GGA-PBEsol run on SrHSBr (P63mc) finished: ΔH_f = -1.4 eV per atom
r²SCAN run on Ba4Rh2AuZn (P-6m2) finished: ΔH_f = -0.4 eV per atom
vdW-DF-cx run on Sc2PtPd (Fm-3m) (remark: doubtful: it includes the strain energy of another functional's geometry) finished: ΔH_f = -1.1 eV per atom
GGA-PBEsol run on W2Co3Cu3 (R32) finished: ΔH_f = 0.1 eV per atom
r2SCAN-L run on ZrFeNi3Pd (R3m) (remark: doubtful: it includes the strain energy of another functional's geometry) finished: ΔH_f = -0.2 eV per atom
SevenNet-0 (machine-learned potential) run on ThCrS3 (Pnma) (remark: not the ground state) finished: ΔH_f = -1.4 eV per atom
HSE run on LaScNi2Ga2 (P-3m1) (remark: doubtful: it includes the strain energy of another functional's geometry) finished: ΔH_f = -0.6 eV per atom
PET-OMAD-S+D3(BJ) (machine-learned potential) run on Cd6S4TeSe (C2) finished: ΔH_f = -0.5 eV per atom
LAK run on MgNi6As2P2 (Amm2) (remark: doubtful: it includes the strain energy of another functional's geometry) finished: ΔH_f = -0.3 eV per atom
GGA-PBEsol run on Rb2MgCl2I2 (I4/mmm) finished: ΔH_f = -1.8 eV per atom
GGA-PBEsol run on NbPd2 (I4/mmm) finished: ΔH_f = -0.4 eV per atom
r²SCAN run on ordered PbS0.5Te0.25Se0.25, 2D form finished: ΔH_f = -0.5 eV per atom